First-principles data

formula & space group & system & theory & remark & result & lab value \\
\hline
InGaN2 & P-4m2 & Co substituting for Ga, under -2% of biaxial strain in the (001) plane, 1 in 8 & PET-OMat-S (machine-learned potential) & - & energy of substitution 2.83 eV & - \\
MgH4ZnO4 & - & neutral O vacancy (3-fold site) in a sheet, 20-atom cell & LDA & doubtful & ionization potential (IP) 3.86 eV & - \\
Al1 As1 Ga2 P2 & P3m1 & - & RPBE & - & computed band gap 1.43 eV & - \\
Cd1 Pb1 Se2 & P4/mmm & - & GGA-PBE & - & polycrystalline transverse sound velocity 1.827 km/s; Debye temperature derived from elastic moduli 202.4 K & - \\
Ga2Al3Sb5 & C2 & (100) surface, 4.9 Å film & r²SCAN+rVV10 & - & conduction band minimum below the vacuum level 4.65 eV & - \\
epsilon-Ti2N(100) slab & P4_2/mnm & 7.4 Å film & GGA-PBE & - & surface energy per unit area 2.72 J m-2 & - \\
CSi7 & Amm2 & neutral Si vacancy (site 3 of 5), 32-atom cell, Si-rich & GGA-PBE & doubtful: it includes the strain energy of another functional's geometry & defect formation energy 1.93 eV & - \\
cubic WO3 & - & neutral O-site vacancy (VO), 32-atom cell & GGA-PBE & doubtful: the moment doesn't fit the electron count, so bands are partly filled on this k-mesh & total magnetic moment per cell 0.667 Bohr magnetons; highest spin moment of any atom 0.061 Bohr magnetons & - \\
Ge2S3Se & P1 & - & r²SCAN & - & lattice constant a 5.705 Å; unit-cell edge length b 5.817 Å; unit-cell edge length c 6.067 Å; mass per unit volume 3.509 g/cm^3; average distance from each atom to its closest neighbor 2.252 Å; average distance from Ge to its 4 nearest neighbors 2.264 Å & - \\
ordered Mg0.5Zn0.5O & P3m1 & neutral H interstitial (H_{i}), under -1.5% of biaxial strain in the (0001) plane, 36-atom cell, from the pure elements & WC & doubtful: it includes the strain energy of another functional's geometry & defect formation energy 1.66 eV & - \\
As1 Cu1 Ge1 & F-43m & - & LDA & - & lattice constant a 5.863 Å & - \\
alpha-cristobalite SiO2(001) slab & P4_12_12 & 5.3 Å film & GGA-PBEsol & - & ionization potential (IP) 7.70 eV & SiO2 (amorphous): ionisation energy 9.4 eV \\